First-principles data

With r2SCAN meta-GGA, we obtain for the cubic titanium iron ruthenium silicide TiFeRuSi(100) surface (space group F-43m) (NSP calculation) a surface energy of 3.21 J/m^2. Calculations on the trigonal Ge1 Na1 Pr1 S2 Te1(01-12) surface (space group P3m1) with r2SCAN+rVV10 yield a surface energy of 0.50 J/m^2. Calculations on the (112) surface of tetragonal scheelite BiVO4 (space group I41/a) with r2SCAN+rVV10 yield a surface energy of 0.71 J/m^2. Calculations on the (0001) surface of Sc2Hf3Si3C (space group P63/mcm) with r2SCAN meta-GGA yield a surface energy of 1.90 J/m^2. With r2SCAN meta-GGA, we obtain for the monoclinic Ca3 Mo3 O20 Sc2 Ta2(010) surface (space group C2/c) a surface energy of 0.52 J/m^2. Calculations on the orthorhombic technetium rhodium germanide Tc8RhGe(031) surface (space group Amm2) with r2SCAN meta-GGA yield a surface energy of 2.49 J/m^2. With r2SCAN meta-GGA, we obtain for the (111) surface of NbVZn4Ga2 (space group P4/mmm) a surface energy of 1.79 J/m^2. Calculations on the triclinic lutetium zirconium oxide Lu4Zr3O12(01-2) surface (space group P-1) with r2SCAN+rVV10 yield a surface energy of 1.26 J/m^2. With r2SCAN meta-GGA, we obtain for the orthorhombic Al2 C5 Li2 N10 Zn1(111) surface (space group C222) (remark: perhaps lowered by a distortion) a surface energy of 0.80 J/m^2. Calculations on the tetragonal Nd2 O1 Sb1(001) surface (space group P4/nmm) with r2SCAN meta-GGA yield a surface energy of 0.67 J/m^2. With r2SCAN meta-GGA, we obtain for the (100) surface of GeSi3 (space group I-42d) a surface energy of 1.42 J/m^2. With r2SCAN+rVV10, we obtain for the orthorhombic sodium palladium selenide Na2PdSe2(021) surface (space group Cmc2_1) a surface energy of 0.50 J/m^2. With r2SCAN+rVV10, we obtain for the cubic thallium fluoride TlF(210) surface (space group Fm-3m) (remark: perhaps lowered by a distortion) a surface energy of 0.16 J/m^2. With r2SCAN+rVV10, we obtain for the (211) surface of PbYBiZrO6 (space group Pc) a surface energy of 0.87 J/m^2. With r2SCAN meta-GGA, we obtain for the (010) surface of Ca3As2O6 (space group P21/c) a surface energy of 0.32 J/m^2. Calculations on the (101) surface of Cs2MgHfO4 (space group I-4) with r2SCAN meta-GGA (remark: perhaps lowered by a distortion) yield a surface energy of 0.60 J/m^2. With r2SCAN meta-GGA, we obtain for the (10-12) surface of SiC (space group P-3m1) (remark: may be polar) a surface energy of 3.10 J/m^2. Measurements on SiC (hexagonal, P63mc) find a mean surface energy of 3 J/m². With r2SCAN meta-GGA, we obtain for the (110) surface of Bi3Pt3O11 (space group Pn-3) a surface energy of 1.43 J/m^2. With r2SCAN meta-GGA, we obtain for the (201) surface of Ca3Ni8ScO16 (space group Pm) a surface energy of 1.65 J/m^2. Calculations on the (02-1) surface of K2GeH2 (space group P-1) with r2SCAN meta-GGA yield a surface energy of 0.20 J/m^2. With r2SCAN meta-GGA, we obtain for the monoclinic Ge1 O6 Si2(001) surface (space group C2) a surface energy of 0.59 J/m^2. With r2SCAN meta-GGA, we obtain for the (110) surface of hafnon (HfSiO4) a surface energy of 1.51 J/m^2. Calculations on the rhombohedral Ba2 Ni1 O6 Te1(02-27) surface (space group R-3m) with r2SCAN+U (remark: may be polar) yield a surface energy of 1.02 J/m^2. Calculations on the (12-32) surface of K4Zn7Sn6Sb10 (space group R3c) with r2SCAN meta-GGA (remark: may be polar) yield a surface energy of 0.42 J/m^2.